Computed values

r2SCAN gives an O atom (bonded to 1 In, 1 Ga and 1 Zn; 3.88 Å from the defect) at an O vacancy (charge 0; the missing O was bonded to 1 Ga and 3 Zn; nearest metals Ga at 1.5 Å, Zn at 1.5 Å, Zn at 2.6 Å, Zn at 2.7 Å and Ga at 3.6 Å) in glassy InGaZnO₄ (remark: not checked against measurements; a learned potential made the glass; with the core hole its sign may differ) an initial-state O 1s binding-energy shift (relative to its element's mean in the defect-free film) of 0.13 eV and an initial-state O 1s binding-energy shift (relative to the same atom without the defect) of -0.03 eV.